According to r2SCAN+rVV10, the reaction Mo(PhEt)2 → MoC8H10* + C8H10* (Mo(PhEt)2 = bis(ethylbenzene)molybdenum) on bare Cu(111) (1.48 nm² cell) (remark: this method missed its lab check on barriers; a structure isn't fully relaxed; the path was followed in a higher electronic state; the saddle may be that of another motion) has a transition-state level, with the zero of energy at the separated reactants of -0.16 eV.

At the r2SCAN+rVV10 level, bis(ethylcyclopentadienyl)ruthenium adsorbed on a full inhibitor layer of aniline (bound by aniline → C6H6N* + ½ H2; 3.3 per nm²) on clean (10-10) surface of ruthenium (0.92 nm² of surface per supercell) (remark: crowded by its periodic images; r2SCAN+rVV10's magnetism here may be an artefact) shows a d(H_mol···C_inh), shortest of 2.43 Å, a height of the precursor Ru atom above the topmost heavy atom of the undisturbed layer of 1.6 Å and a net Bader charge on the adsorbed molecule of -0.02 e.

According to optB88-vdW//r2SCAN+rVV10, Mo(CO)6 adsorbed on a full inhibitor layer of pyrrole (bound by pyrrole → C4H4N* + ½ H2; 3.9 per nm²), less one molecule per cell, on clean TiN(100) (1.78 nm² of surface per supercell) (remark: not checked against measurements; the inhibitors move aside, over an unknown barrier) has a ΔE_ads for the molecularly adsorbed state (negative = stable) of -1.21 eV.

According to transition-state theory on optB88-vdW//r2SCAN+rVV10, tetrakis(dimethylamido)hafnium adsorbed on a full inhibitor layer of 1-octanethiol (bound by OctSH → C8H17S* + ½ H2; 6.1 per nm²), less one molecule per cell, on clean (110) surface of tungsten (at a gas pressure of 10 Pa, in a 1.48 nm² simulation cell) (remark: not checked against measurements; with estimated vibrations) has a log10(equilibrium coverage) of the molecularly adsorbed species at 250 °C, as a fraction of sites and with reactions neglected of -8.4.

According to transition-state theory on ωB97M-V//r2SCAN+rVV10, the reaction O-[C3H9Si]* + TiI4 → O-TiI3* + [C3H9Si]I at a full inhibitor layer of (dimethylamino)trimethylsilane (bound by SiMe3(NMe2) + H* → SiC3H9* + C2H7N; 0.7 per nm²) on methylated amorphous SiO2 with 2.8 Si-CH3/nm² and 1.4 OH/nm² (model of SiOCH) (at a gas pressure of 10 Pa, in a 1.45 nm² simulation cell) (remark: not checked against measurements; one patch of a glass that a learned potential made; the slab may have a lower form; with estimated vibrations) has a log10(net TOF / s⁻¹) at 250 °C, without competing reactions of -13.4, a log10(net TOF / s⁻¹) at 400 °C, without competing reactions of -10.5 and a log10(net TOF / s⁻¹) at 550 °C, without competing reactions of -8.6.

According to transition-state theory on rev-vdW-DF2//r2SCAN+rVV10, the reaction [C6H5N]H* + MoO2Cl2 → [C6H5N]MoOCl2(OH)* at a full inhibitor layer of aniline (bound by aniline → C6H6N* + H*; 3.6 per nm²) on bare CoSi2(111), ending in a Si-Co-Si trilayer (1.10 nm² cell, gas at 10 Pa) (remark: not checked against measurements; an unconfirmed saddle; with estimated vibrations) has a log10 of the rate constant from the adsorbed state in s⁻¹ at 400 °C of -1.5.

At the transition-state theory on optB88-vdW//r2SCAN+rVV10 level, the reaction O-H* + Ru(EtCp)2 → O-Ru(EtCp)* + EtCpH (Ru(EtCp)2 = bis(ethylcyclopentadienyl)ruthenium) at a full inhibitor layer of pyridine (bound by pyridine → C5H4N* + H*; 2.0 per nm²) on amorphous MoO3 with an OH density of 4.1 nm⁻², as a model of native Mo oxide (at a gas pressure of 10 Pa, in a 1.46 nm² simulation cell) (remark: not checked against measurements; a structure isn't fully relaxed; its electronic state is in doubt; one patch of a glass that a learned potential made; with estimated vibrations) shows an E_a,des of the gaseous product at 250 °C (Arrhenius) of 1.12 eV and a log10 k_des (k_des in s⁻¹) for the gaseous product at 250 °C of 7.9.

At the transition-state theory on r2SCAN+rVV10 level, tetrakis(dimethylamido)hafnium adsorbed on a full inhibitor layer of 1-octanethiol (bound by OctSH + OH* → C8H17S* + H2O; 4.2 per nm²), less one molecule per cell, on amorphous HfO2 surface bearing 6.7 OH groups per nm² (1.19 nm² of surface per supercell) (remark: not checked against measurements; one patch of a glass that a learned potential made; with estimated vibrations) shows a log10 of the rate coefficient for molecular desorption in s⁻¹ at 150 °C of 11.8.

According to r2SCAN+rVV10, the reaction C2H5O* → C2H4O + H* at a full inhibitor layer of ethanol (bound by EtOH → C2H5O* + H*; 5.1 per nm²) on bare C54-TiSi2(001) (1.57 nm² cell) (remark: the slab has a lower form) has a Bader charge of the reacting Ti atom at the transition state of 1.45 e, a Bader charge of the reacting C atom at the transition state of 0.64 e, a Bader charge of the reacting O atom at the transition state of -1.20 e and a Bader charge of the reacting H atom at the transition state of -0.58 e.

According to transition-state theory on rev-vdW-DF2//r2SCAN+rVV10, the reaction Mo(CO)6 → Mo(CO)5* + CO* on bare NiSi(010), in the setting Pnma, whose b is the shortest axis (1.13 nm² cell, gas at 10 Pa) (remark: this method missed its lab check on sticking probabilities; a lower path may exist; the product can fall back, so it assumes a further step that takes 1 s; the slab has a lower form) has a log10(net TOF / s⁻¹) at 150 °C, without competing reactions of -0.2, a log10(net TOF / s⁻¹) at 250 °C, without competing reactions of -0.3, a log10(net TOF / s⁻¹) at 350 °C, without competing reactions of -0.4 and a log10(net TOF / s⁻¹) at 450 °C, without competing reactions of -1.8.

At the rev-vdW-DF2//r2SCAN+rVV10 level, MoO2Cl2 adsorbed on hydrogen-passivated Si0.5Ge0.5(100)-(2×1) surface with a single H on every dimer atom (1.22 nm² of surface per supercell) (remark: not checked against measurements; one random arrangement of the alloy) shows a ΔE_ads for the molecularly adsorbed state (negative = stable) of -0.38 eV.

According to transition-state theory on optB88-vdW//r2SCAN+rVV10, the reaction N-H* + Hf(MeCp)2Me(OMe) → N-Hf(MeCp)2Me* + MeOH (Hf(MeCp)2Me(OMe) = methoxo(methyl)bis(methylcyclopentadienyl)hafnium) on Si3N4 (amorphous, 4.3 F and 4.3 NH per nm² of surface) (at a gas pressure of 10 Pa, in a 1.16 nm² simulation cell) (remark: not checked against measurements; its edge-sharing tetrahedra may be unusually reactive; one patch of a glass that a learned potential made; the slab has a lower form; with estimated vibrations) has an E_a,des of the gaseous product at 250 °C (Arrhenius) of 0.60 eV and a log10 k_des (k_des in s⁻¹) for the gaseous product at 250 °C of 10.5.